Simulation summary

- bixbyite In$_{2}$O$_{3}$ (Ia$\bar{3}$), Ir$_{\mathrm{In}}$ center, 8a site, CN = 6 (O), d$_{avg}$ = 2.18 Å: DD-RSH-CAM (remark: a lower state may be missing; spin-orbit coupling matters here, and is left out; less sure for a partly filled d or f shell; the host's gap may be too wide) transition level above valence band (+2/+1) 1.80 eV, transition level below conduction band (+2/+1) 1.87 eV, transition level above valence band (+1/0) 2.83 eV, transition level below conduction band (+1/0) 0.85 eV
- gaseous SnF4(NCMe), name: (acetonitrile)tetrafluorotin: ωB97X-D3(BJ) zero-point energy 1.516 eV
- cleavage of the Mg(OH)–H bond in gas-phase MgH(OH): r²SCAN-D4//ωB97X-D3(BJ) (remark: not checked against measurements) bond dissociation energy at 0 K 2.83 eV
- MoSi$_{2}$ (I4/mmm), unsupported (001) film with a thickness of 0.39 nm, made, 3 atomic planes, Si termination top and bottom, bulk-truncated d$_{12}$(Si–Mo) = 1.29 Å, 300 K, I ∥ [010]: r2SCAN (remark: not checked against measurements; the relaxation wasn't fully converged; magnetic here, unlike the bulk, perhaps spuriously; functionals differ widely on its moments) ballistic conductance per width 5.25 G₀/nm, ballistic conductance per cross-sectional area 1.04 ×10¹⁵ S/m², ratio to the bulk's ballistic conductance per area 9.60, ratio to the bulk's conductivity (at the same constant relaxation time) 9.64, share of the ballistic conductance in the majority spin channel 34 %
- In6 cluster on W(110), most stable 3D or vertical isomer: r²SCAN+rVV10 shortest In-In distance within the cluster 2.93 Å, shortest distance to a surface W atom 2.71 Å, net Bader charge on the cluster 0.23 e, net Hirshfeld spin moment on the cluster 0.0 μB, adhesion energy against the free cluster frozen in this shape (positive if bound) 12.12 eV
- pristine Cu(111), reaction Hf(NMe2)4 → Hf(NMe2)3* + NMe2* (Hf(NMe2)4 = tetrakis(dimethylamido)hafnium) at a full inhibitor layer of 1-hexyne (bound by BuCCH → C6H9* + ½ H2; 6.1 per nm²), less one molecule per cell,, lateral cell area 1.48 nm², under 10 Pa of gas: transition-state theory on r²SCAN+rVV10 (remark: not checked against measurements; a surface atom is drawn up, over an unknown barrier; from a constrained structure, not a true saddle; its electronic state is in doubt; the inhibitors move aside, over an unknown barrier; with estimated vibrations) log10 of the prefactor of the reaction from the adsorbed state in s⁻¹ (250 °C) 9.9, log10 of the rate constant of the reaction from the adsorbed state in s⁻¹ (250 °C) -33.1
- Rh(111) with an adatom, reaction Rh(HCOO)* → Rh(HCOO)(g) at the added Rh atom (originally bonded to 3 Rh), 1.55 nm² cell: r²SCAN+rVV10 (remark: not checked against measurements; its electronic state is in doubt; r2SCAN+rVV10's magnetism here may be an artefact) desorption energy of the etch product 4.47 eV
- hydroxylated monoclinic ZrO2(-111), with 4.5 bridging OH per nm², reaction Ru(chd)(CO)3 → RuC9H8O3* (in which its C bonds to the surface's O; Ru(chd)(CO)3 = tricarbonyl(1,3-cyclohexadiene)ruthenium), 1.33 nm² cell: HSE06-D3(BJ)//r²SCAN+rVV10 (remark: r2SCAN+rVV10 missed its lab check on barriers) activation barrier (from the adsorbed state) 1.00 eV, transition-state energy (relative to the separated reactants) 0.00 eV
- gas-phase reaction BCl2(OiPr) → BHCl2 + Me2CO: ωB97M(2)//PBE0-D3(BJ) (remark: not checked against measurements) reaction enthalpy at 298 K 188.6 kJ/mol
- otherwise H-covered Si(001)-(2×1) with SB steps (nonrebonded), reaction CH3* + H* → CH4(g) (recombinative desorption) at two neighbouring atoms of a step's edge (Si-CH3 and Ge-H), 4.73 nm² slab cell: transition-state theory on HSE06-D3(BJ)//r²SCAN+rVV10 with a ωB97M-V cluster correction (remark: r2SCAN+rVV10 missed its lab check on barriers; a spin crossing wasn't calculated; a state with two lone dangling bonds may have a lower, spin-polarized form) log10 of the rate constant of crossing the barrier in s⁻¹ (400 °C) -8.9, log10 of the rate constant of crossing the barrier in s⁻¹ (600 °C) -3.8, log10 of the rate constant of crossing the barrier in s⁻¹ (800 °C) -0.7, log10 of the rate constant of crossing the barrier in s⁻¹ (1000 °C) 1.5
- amorphous InGaZnO$_{4}$, Ga atom (bonded to 4 O; to 5 O without the defect; 2.24 Å from the defect) at an O vacancy holding one H (charge -1; as H on metal; the missing O was bonded to 1 In, 2 Ga and 1 Zn; nearest metals Ga at 2.0 Å, Zn at 2.0 Å, Ga at 2.2 Å, In at 2.4 Å and Zn at 3.3 Å): r2SCAN (remark: such values missed their lab check; a learned potential made the glass; it may ionize in a larger cell; metals trap two of the electrons, and in HSE06 such forms are almost never as stable as charge +1) quadrupole coupling C_Q of ⁷¹Ga 18.6 MHz, field-gradient asymmetry η 0.48
- baddeleyite-type HfO$_{2}$, Mg$_{\mathrm{Hf}}$ center, -2 charge state, 1 × 10²⁰ defects per cm³, excluding phonon scattering by free carriers: r²SCAN + T-matrix and Boltzmann transport (remark: this method missed its lab check on dopants that give free carriers; the host's anharmonic force constants fit less well than usual) mean phonon-defect scattering rate from the mass change alone (1.5 THz) 0.75 ns⁻¹, mean phonon-defect scattering rate from the mass change alone (2 THz) 2.3 ns⁻¹, mean phonon-defect scattering rate from the mass change alone (3 THz) 13 ns⁻¹, mean phonon-defect scattering rate from the mass change alone (4 THz) 38 ns⁻¹, mean phonon-defect scattering rate from the mass change alone (6 THz) 51 ns⁻¹, mean phonon-defect scattering rate from the mass change alone (8 THz) 18 ns⁻¹
- amorphous In-Zn oxide (In:Zn = 1:3), In atom (bonded to 6 O; 3.48 Å from the defect) at an O vacancy holding two H (charge 0; as two H on metals; the missing O was bonded to 2 In and 2 Zn; nearest metals Zn at 1.9 Å, Zn at 2.3 Å, In at 2.4 Å, In at 2.6 Å and Zn at 2.7 Å): LAK on r²SCAN geometries (remark: such values missed their lab check, which had only other elements; a learned potential made the glass; includes a lasting rearrangement of the glass; the sign means little, as η is near 1) quadrupole coupling C_Q of ¹¹⁵In -160 MHz
- 4H-SiC (P63mc), La on C's site, 4H polytype, hexagonal (h) C site, charge -1, La relaxed off the site: PBEsol (remark: from a small supercell, whose images affect the defect strongly) distance from La to C (the 3rd to 4th nearest C among the neighbors of La and of its starting site) 2.73 Å, stretching force constant between La and C (the 3rd to 4th nearest C among the neighbors of La and of its starting site) 1.1 eV/Å², distance from La to Si (the 4th nearest Si among the neighbors of La and of its starting site) 2.74 Å, stretching force constant between La and Si (the 4th nearest Si among the neighbors of La and of its starting site) 9.2 eV/Å²
- Ru adatom on a free-standing 1H-WS$_{2}$ monolayer with a V_S2 column vacancy (top and bottom S of the same column missing): rev-vdW-DF2 on r²SCAN+rVV10 geometries (remark: the same calculation in r2SCAN+rVV10 missed its lab check) binding energy (at its deepest site, against the free atom, positive if bound) 4.79 eV, energy relative to an adatom on the pristine sheet (at its deepest site) -1.91 eV
- low quartz (SiO$_{2}$), O$_{\mathrm{i}}$–P$_{\mathrm{Si}}$ pair, global-minimum configuration found for each charge state: r2SCAN (remark: the supercell may bias an open shell's anisotropy; not checked against measurements) slope of the formation energy with tensile biaxial strain in the (001) plane (charge 0) -19 meV/%, slope of the formation energy with tensile strain under uniaxial stress along [100] (charge 0, minimum over orientations) -10 meV/%, slope of the formation energy with tensile strain under uniaxial stress along [100] (charge 0, maximum over orientations) -6 meV/%
- YCu$_{2}$Ge$_{2}$ (I4/mmm): r2SCAN lattice constant a 4.034 Å, lattice constant c 10.249 Å; vs observed: a = 4.035, c = 10.303 Å (CeAl2Ga2 type)
- Ru (P6$_{3}$/mmc), stretched equally in all directions within (0001), thickness unconstrained: r2SCAN lowest phonon frequency (over a small supercell's wavevectors without the translations, negative if imaginary, at 10% biaxial strain) 1.62 THz
- gaseous ZrF(NH2), name: amidofluorozirconium: binary-encounter-Bethe (BEB) theory on Hartree-Fock orbitals with an ωB97M-V threshold (remark: not checked against measurements; Hartree-Fock's electronic state may differ from DFT's; a ground state's spin is unsure) electron-impact ionization rate coefficient (Maxwellian electrons, kT = 2 eV) 1.2e-15 m³/s, electron-impact ionization rate coefficient (Maxwellian electrons, kT = 3 eV) 5.1e-15 m³/s, electron-impact ionization rate coefficient (Maxwellian electrons, kT = 5 eV) 2e-14 m³/s, electron-impact ionization rate coefficient (Maxwellian electrons, kT = 10 eV) 7.4e-14 m³/s
- MoBr$_{4}$(a) → MoBr$_{3}$(a) + Br(a) on the Mo(110) surface with a preadsorbed nitrogen density of 8.0 atoms/nm², simulation cell of 1.12 nm² in the surface plane: harmonic transition-state theory on RPBE//rev-vdW-DF2 (remark: the layer rearranges into a higher form than its reference, and a lower one may exist; an adsorbed state may be short-lived; it may split as it lands; the saddle has no imaginary mode on a rigid slab) log10 of the forward rate constant in s⁻¹ (200 °C) 8.1, log10 of the forward rate constant in s⁻¹ (300 °C) 8.9, log10 of the forward rate constant in s⁻¹ (400 °C) 9.5
- CH on CH-precovered Ir(111) (precoverage 5.8 nm⁻²), simulation cell of 1.03 nm² in the surface plane: RPBE//rev-vdW-DF2 (remark: the same calculation in rev-vdW-DF2 missed its lab check on clean surfaces) formation energy (against CH4(g) and H2(g)) 1.18 eV, change in adsorption energy from the clean surface (positive if weaker) 0.35 eV
- H/Si(111) at a coverage of one H on every top-layer Si atom, etch step (*Si)3Si• + SF6(g) → (*Si)3SiF + SF5(g) (the dangling bond taking F from SF6), periodic slab with a lateral area of 1.15 nm²: HSE06-D3(BJ)//r²SCAN+rVV10 with a ωB97M-V cluster correction (remark: r2SCAN+rVV10 missed its lab check on barriers; semilocal DFT tends to lower or remove radicals' barriers) activation barrier (from the adsorbed state) 0.65 eV, transition-state energy (relative to the separated reactants) 0.47 eV, reverse barrier (from the adsorbed products) 2.14 eV, overall barrier (largest rise from any state to a later one, desorption included) 0.65 eV
- Ta (Im$\bar{3}$m), unsupported (110) film with a thickness of 1.17 nm, made, slab of 5 atomic layers, ordered N adlayer (6.5 atoms/nm²) on the top surface, 300 K, transport along [1$\bar{1}$$\bar{1}$]: PBEsol + non-self-consistent spin-orbit coupling on rescaled r²SCAN geometries (remark: not checked against measurements) ballistic conductance per width (Fermi level shifted by -0.2 eV) 15.8 G₀/nm, ballistic conductance per width (Fermi level shifted by -0.1 eV) 15.6 G₀/nm, ballistic conductance per width (Fermi level shifted by +0.1 eV) 14.5 G₀/nm, ballistic conductance per width (Fermi level shifted by +0.2 eV) 14.0 G₀/nm
- gaseous Rh(MeCp)(CO), name: carbonyl(methylcyclopentadienyl)rhodium: ωB97M-V//ωB97X-D3(BJ) (remark: a ground state's spin is unsure) change in the cation's energy on relaxing from the neutral's geometry -0.27 eV, change in the anion's energy on relaxing from the neutral's geometry -0.31 eV